When tetragonal IrZr2 [I4/mcm] ([100]–[001] shear strain: +3%) is calculated with r²SCAN, the lowest optical phonon at the zone centre (negative if imaginary) is 82.93 cm⁻¹. When orthorhombic Al3BP3As [Pmm2] ((001) in-plane biaxial strain of +1.5%) is calculated with r²SCAN, the lowest optical phonon at the zone centre (negative if imaginary) is 105.2 cm⁻¹. When rhombohedral Ni3Ca2As [R-3m] is calculated with SevenNet-l3i5 (machine-learned potential), the lowest optical phonon at the zone centre (negative if imaginary) is 98.42 cm⁻¹. When K2RbPS4 [I-42m] is calculated with SOGGA, the lowest optical phonon at the zone centre (negative if imaginary) is 34.79 cm⁻¹, the mean electronic relative permittivity is 3.331, the long-wavelength refractive index (mean over directions) is 1.825 and the birefringence (extraordinary less ordinary index) is -0.009.